Calculated properties

Crystal; Space group; Case; Functional; Ionization potential (IP) [eV]
TlCrOsO6 (11-20); No. 149; 10.2 Å film; HISS; 7.23